With DFT-PBEsol, we obtain for a neutral Ca vacancy in C15 CaIr2 (Fd-3m) (24-atom cell) a mean density of states in a window of roughly ±0.4 eV centred on E_F of 0.928 states/eV per atom.

With DFT-PBEsol, we obtain for ScNbB2 (Pmn21, orthorhombic) a mean density of states in a window of roughly ±0.4 eV centred on E_F of 0.550 states/eV per atom.

Calculations on a sheet of Nb2SeTe3 with DFT (LDA) yield a mean density of states in a window of roughly ±0.4 eV centred on E_F of 0.778 states/eV per atom.

Calculations on Mg at the Cu position (Mg_Cu) in CuGaTe2 (copper gallium telluride) (R3m, rhombohedral) (1 in 7) with DFT-PBEsol yield a mean density of states in a window of roughly ±0.4 eV centred on E_F of 0.209 states/eV per atom.